Computed values

NiI adsorbed on the Ni/Si-terminated NiSi(111) surface | rev-vdW-DF2 | shortest Ni–Si bond length between adsorbate and surface: 2.22 angstrom | minimum Ni-Ni bond length between adsorbate and surface: 2.51 angstrom | shortest I–Si bond length between adsorbate and surface: 2.67 angstrom | d(Ni–I) in the adsorbate: 2.55 angstrom
Ni(cyclo[C(CHCH3)CHCHCHCH]) adsorbed on Ni-terminated δ-Ni2Si(100) (axes b < a < c) | rev-vdW-DF2 | shortest Ni–Si bond length between adsorbate and surface: 2.28 angstrom | minimum Ni-Ni bond length between adsorbate and surface: 2.42 angstrom | shortest C–Ni bond length between adsorbate and surface: 2.04 angstrom | longest carbon-carbon bond length in the adsorbate: 1.51 angstrom | maximum Ni-C bond length within the adsorbate: 2.10 angstrom